1. RuAl (ruthenium aluminide) [No. 221], shear plane (001), shear direction [100], remaining stresses zero: r²SCAN distance between the Ru-Al neighbours that the load stretches most (at 0% shear strain) 2.582 Å, distance between the Ru-Al neighbours that the load stretches most (at 1.4% shear strain) 2.594 Å, distance between the Ru-Al neighbours that the load stretches most (at 3.5% shear strain) 2.613 Å, distance between the Ru-Al neighbours that the load stretches most (at 7% shear strain) 2.646 Å, distance between the Ru-Al neighbours that the load stretches most (at 10.5% shear strain) 2.681 Å, distance between the Ru-Al neighbours that the load stretches most (at 14% shear strain) 2.718 Å